First-principles data

r2SCAN+rVV10 predicts that CaBaSe2 in P6_3/mmc, hexagonal has a me* of 0.55 m_0. r²SCAN gives ScBaO3 in Pm-3m, cubic a CIE 1976 lightness of 25, a CIE a* of 26, a CIELAB b* of 7 and a CIE 1976 a,b chroma of 27. r²SCAN predicts that InVTiC in P-3m1, trigonal has a DOS at the Fermi level of 0.50 per eV per atom. r2SCAN+U gives Ti3Mn5CaSr7O24 in Cm, monoclinic a spin splitting between the valence band edges of 0.06 eV and an E_CBM(opposite spin) − E_CBM of 0.00 eV. HSE gives Mo5O14 in P-1, triclinic a largest sphere-integrated Mo moment magnitude of 0.98 μ_B and a largest sphere-integrated O moment magnitude of 0.11 μ_B. r²SCAN gives AgSb5O13 in Cmcm, orthorhombic an electron effective mass me* along the b direction of 0.28 m_0, an electron effective mass along the a axis of 0.30 m_0 and an electron m* (∥ c) of 0.31 m_0. r²SCAN predicts that Ga4Co5W in P4/mmm, tetragonal has a calculated energy band gap of 0.00 eV. r2SCAN+rVV10 gives C12H12Cl2CuN4O10 in P-1, triclinic a mean Bader effective charge QB of Cu of 1.21 e, a mean Bader effective charge QB of C of 0.43 e, a mean Bader effective charge QB of O of -1.08 e, a mean Bader effective charge QB of N of -1.32 e, a mean Bader effective charge QB of H of 0.26 e and a mean Bader effective charge QB of Cl of 3.31 e. r²SCAN predicts that InSc2N in P6_3/mmc, hexagonal has an interband imaginary permittivity ε″ at 0.5 eV of 28, an interband imaginary permittivity ε″ at 0.75 eV of 26, an interband imaginary permittivity ε″ at 1 eV of 16, an interband imaginary permittivity ε″ at 1.25 eV of 10, an interband imaginary permittivity ε″ at 1.5 eV of 13 and an interband imaginary permittivity ε″ at 2 eV of 13. r²SCAN gives Au2Pd3V in C2/m, monoclinic an occupation n_3d per V atom of 3.7, a mean energy of the filled vanadium 3d states measured from the Fermi level of -1.82 eV, an occupation n_4d per Pd atom of 9.3, a mean energy of the filled palladium 4d states measured from the Fermi level of -2.82 eV, an occupation n_5d per Au atom of 9.7 and a mean energy of the filled gold 5d states measured from the Fermi level of -4.52 eV. r²SCAN predicts that LaRbO2 in R-3m, rhombohedral has a mean Bader effective charge QB of Rb of 0.80 e, a mean Bader effective charge QB of La of 2.05 e and a mean Bader effective charge QB of O of -1.43 e. r²SCAN gives CrB-type MnB a principal component of the electric field gradient at the manganese site of 1.37 ×10²¹ V/m², a quadrupole asymmetry parameter for manganese of 0.99, an abs(CQ) for Mn of 10.9 MHz, a maximum manganese nuclear quadrupole resonance (NQR) frequency of 2.90 MHz, a principal component of the electric field gradient at the boron site of 0.09 ×10²¹ V/m² and a quadrupole asymmetry parameter for boron of 0.57.